Simulation summary

- a free-standing (111) film of 6 cation layers cut from polar orthorhombic (Pca21) HfO2, polar axis c, 1×2 cell, with 2 × (OH⁻ added on the positive face and H⁺ added on the negative face), doped with 2 La for Hf and 1 O vacancy per 90 Å² cell, dopants in the outermost cation layer at the polarization's positive face: r2SCAN+rVV10 (remark: this method missed its lab check) segregation energy from the film's middle (negative if favorable) -2.366 eV per La
- T-phase (P42/nmc) ZrO2 (101) film with 6 layers of metal ions and vacuum on both sides, indexed on a 3.6 × 3.6 × 5.2 Å cell, with 2 H2O taken up on each face, doped with 2 La for Zr and 1 O vacancy per 45 Å² cell, dopants in the outermost cation layer: LDA on r2SCAN+rVV10 geometries (remark: the same calculation in r2SCAN+rVV10 missed its lab check; includes a lasting rearrangement of the host) segregation energy from the film's middle (negative if favorable) -0.886 eV per La
- freestanding Hf0.5Zr0.5O2 membrane with (001) faces and 6 cation layers, derived from the polar oIII polymorph (Pca2_1), polar axis c, Hf and Zr in alternate planes, 1×2 cell, with 2 × (OH⁻ added on the positive face and H⁺ added on the negative face), doped with 2 La for Hf and 1 O vacancy per 53 Å² cell, dopants in the outermost cation layer at the polarization's negative face: LDA on r2SCAN+rVV10 geometries (remark: the same calculation in r2SCAN+rVV10 missed its lab check; includes a rearrangement of a face with the dopants in the middle) segregation energy from the film's middle (negative if favorable) -0.787 eV per La